Calculations on tetragonal TaTi4Al5 in P4/mmm with r²SCAN yield a V/N of 16.2 A^3/atom.

With r²SCAN, we obtain for monoclinic Y2H2SeS3 in Pm (+1.5% uniaxial strain along [010], other dimensions held) a computed band gap of 2.40 eV.